Calculated properties

[HSE06 hybrid DFT] Al6PAs4Sb (space group Pm), neutral As monovacancy (site 2 of 4), periodic cell with 24 atoms: computed gap between filled and empty levels = 0.000 eV